monoclinic ZrO2 (P21/c), Sr on Zr's site, net spin 1 μB at charge -1 and 0 μB at charge -2; HSE06 (remark: one charge is never the lowest (negative U); such barriers missed their lab check, and real ones can be far lower); classical barrier to electron trapping by the defect in charge state -1, from configuration-coordinate curves: 0.83 eV
bare Rh(111), ordered monolayer of the phosphonic acid C4H11O3P (R-PO(OH)2 → RPO3* + H2, R = butyl), 4.02 molecules per nm², 1 per cell; rev-vdW-DF2 (remark: not checked against measurements); grafting energy per molecule from the vapour onto the ungrafted surface (favourable when negative): -1.08 eV; areal reaction energy ΔE/A (uncoated surface and gas as reference, ΔE < 0 favorable): -4.4 eV/nm²; work function Φ of the uncoated substrate: 5.46 eV
incoming Al atom adsorbed on Ru(0001) with 13.8 Al per nm² already on the surface, 1.02 nm² cell; RPBE//rev-vdW-DF2 (remark: the same calculation in rev-vdW-DF2 missed its lab check on clean surfaces; the surface itself rearranges); formation energy, Al(s) reference: -0.38 eV; adsorption energy difference from the bare surface (positive if weaker): 0.13 eV
halite-structure MgO with 2 B at Mg sites plus 1 Mg vacancy, 16 formula units per cell, lowest arrangement found, stress-free, space group Fmm2, pseudocubic axes a ≤ b ≤ c; r2SCAN+rVV10 (remark: this method missed its lab check); polar soft-mode frequency ω$_{SM}$ along a: 468 cm-1; soft-mode frequency (E ∥ b): 468 cm-1; frequency of the c-polarised soft phonon: 199 cm-1; fractional soft-mode contribution to ε$_{ion}$ along a: 0.11; soft-mode share of the b-axis lattice permittivity: 0.11; soft-mode share of the c-axis lattice permittivity: 0.42
clean Si$_{0.5}$Ge$_{0.5}$(100) with the p(2×2) buckled-dimer reconstruction, one impact of a neutral 50 eV Ar atom, incident at 75° from the normal, on a line that passes 1.37 Å from Ge 1.4 Å below the top and 1.78 Å from Si 0.9 Å below the top, slab at 0 K, depths below the host's highest atom, negative above it; r2SCAN molecular dynamics (remark: one trajectory, not a mean); slab kinetic energy at 25.9 fs: 0.00 eV; slab kinetic energy at 30.1 fs: 0.00 eV; slab kinetic energy at 72 fs: 0.02 eV; slab kinetic energy at 99.5 fs: 0.98 eV; slab kinetic energy at 111 fs: 1.64 eV; slab kinetic energy at 158.6 fs: 1.21 eV
2L WSi$_2$N$_4$ (parallel, AbBcBbA BcCaCcB), under a vertical pressure of 2 GPa, sites lettered from the bottom, anions in capitals; HSE06-D3(BJ) on r2SCAN+rVV10 geometries (remark: not checked against measurements); electrostatic potential difference (vacuum above minus vacuum below): 188.2 mV
glassy SiO$_2$ of low density, one NO molecule; PBE0-D3(BJ) on r2SCAN+rVV10 geometries (remark: not checked against measurements; the glass is a bond-switching model; the search can miss sites where the gas takes an electron or reacts); solution energy E$_{sol}$ at the lowest-energy site (gas-phase reference, negative = bound, median over 5 simulation cells): -0.26 eV
cubic C (Fd-3m, #227), Mn at a substitutional site, charge 0, spin 1/2, about D2d symmetry, nucleus: C with 4 C at 1.53 to 1.55 Å, 3.92 Å from the atom with the most spin, mean of 8 alike; DD-PBE0 on HSE06 geometries; ¹³C Fermi contact term a: -1.51 MHz; axial component b of the carbon-13 hyperfine tensor (A∥ = a + 2b): -0.15 MHz; Voronoi atomic spin population ρ: -0.002 electrons
the reactant complex of the gas-phase protolysis Si(CH3)(OH)3 + H2O → Si(OH)4 + CH4, singlet; ωB97M-V//ωB97X-D3(BJ) (remark: not checked against measurements); H(298 K) − ΣH(free reactants, 298 K): -30.9 kJ/mol
monoclinic HfO2 (P21/c), Ca on Hf's site next to Zr on Hf's site, charge -1, spin 1/2, about C1 symmetry, nucleus: Zr with 7 O at 1.95 to 2.30 Å, part of the defect, 3.83 Å from the atom with the most spin; PBEsol on HSE06 geometries (remark: this charge is never the stable one; the sign means little, as η is near 1); quadrupole interaction constant eQV_zz/h for zirconium-91: -31.8 MHz
CoSi2 (Fm-3m), cleavage through a sheet of interstitial B in the (111) plane, fluorite-type structure, 2.05 B per nm² or 1 per 4 primitive cells of the plane, neutral cell, cut between atomic planes 1.53 Å apart, with Si outermost on both sides; r2SCAN+rVV10 on r2SCAN geometries (remark: not checked against measurements; may depend on the slab's thickness); segregation energy per B atom from the bulk to the relaxed fracture surface (negative for an embrittler): -1.45 eV; relative change in relaxed W$_{sep}$ vs. the pure crystal: -12.4 %; ideal work of separation to form two relaxed surfaces: 3.37 J/m2
GaF$_3$(01$\bar{1}$2) carrying one additional GaF$_3$ formula unit, added Ga atom (originally bonded to 6 F) carrying 3 HCOO (the surface has 3 F fewer), 2.01 nm² cell; r2SCAN+rVV10 (remark: a state is an ion pair, not a neutral adsorbed molecule; a state may be metastable); Bader partial charge on the gallium atom: 2.07 e; total Bader charge on the ligands: -1.84 e; outward displacement of the Ga atom: 0.84 Å; number of bonds anchoring the gallium atom to the surface that remain: 0
gaseous SiCl2(OMe2), name: dichloro(dimethyl ether)silicon; G0W0@ωB97X-D3(BJ)//ωB97X-D3(BJ) (remark: not checked against measurements); IE of occupied level 15, numbered from the top with degenerate levels merged: 22.9 eV; IE of occupied level 16, numbered from the top with degenerate levels merged: 24.1 eV; IE of occupied level 17, numbered from the top with degenerate levels merged: 24.8 eV; IE of occupied level 18, numbered from the top with degenerate levels merged: 24.8 eV; IE of occupied level 19, numbered from the top with degenerate levels merged: 33.8 eV
Ta$_4$N$_3$ (I4/mmm), Zr$_\text{Ta}$ center, vacancy-ordered rock-salt structure, the lowest of the inequivalent sites; RPBE on r2SCAN geometries (remark: not checked against measurements); solution energy of Zr relative to bulk Zr and bulk Ta: -1.29 eV
a-GeO$_2$, one Ar atom; transition-state theory on rev-vdW-DF2 on r2SCAN+rVV10 geometries (remark: not checked against measurements; a learned potential made the glass; uncertain by an order of magnitude or more; a real film may be far more permeable); log10 permeability in mol/(m s Pa) at 25 °C (dilute-gas limit, median of 5 cells): -32.3; log10 permeability in mol/(m s Pa) at 200 °C (dilute-gas limit, median of 5 cells): -25.6; log10 permeability in mol/(m s Pa) at 400 °C (dilute-gas limit, median of 5 cells): -22.2
RuSi (Pm$\bar{3}$m), in uniaxial strain normal to (110), lateral lattice held; r2SCAN; E$_{strain}$ at tensile strain ε = 1.2%: 2.2 meV per atom; E$_{strain}$ at tensile strain ε = 3%: 13.3 meV per atom; E$_{strain}$ at tensile strain ε = 6%: 49.9 meV per atom